* AlN, Be-on-Al substitution next to a C-on-N substitution, charge +4, C1 symmetry, atom: the defect's C, with 2 N, 1 Be and 1 Al as neighbours: DFT-r2SCAN on-site force constant (stiffest axis, with all other atoms held) 40.9 eV/Å², on-site force constant (middle axis, with all other atoms held) 32.2 eV/Å², on-site force constant (softest axis, with all other atoms held) 12.5 eV/Å²
* GaAs, As antisite on the Ga site next to an O-on-As substitution, charge +1, C3v symmetry, atom: the defect's O, with 3 Ga as neighbours: DFT-r2SCAN on-site force constant (stiffest axis, with all other atoms held) 9.74 eV/Å², on-site force constant (middle axis, with all other atoms held) 9.72 eV/Å², on-site force constant (softest axis, with all other atoms held) 3.99 eV/Å²